## Ni2AuGa in P4/mmm, #123
SevenNet-0 (machine-learned potential) results
second-order elastic constant C44: 39.50 GPa
Hill-averaged Poisson ratio: 0.395
polycrystalline P-wave velocity: 4.035 km s⁻¹
transverse wave speed cT in a polycrystalline solid: 1.681 km s⁻¹
Debye temperature ΘD from the average sound velocity: 238.3 K

## GeSiC2 in P-6m2, +0.5% uniaxial strain along [11-20]
HSE06+D3(BJ) results
volume per atom: 14.0 Å³/atom

## ordered AlP0.5Sb0.5 in Pmc21, #26
GGA-PBEsol results
remark: without LO-TO splitting
maximum zone-center phonon frequency (no LO-TO splitting): 420 cm⁻¹

## ordered Cd0.75Hg0.25S0.25Te0.75 in Pm, #6, pressurized to 1.5 GPa
GGA-PBEsol results
min. optical phonon freq. at Γ (imag. as negative): 14.20 cm⁻¹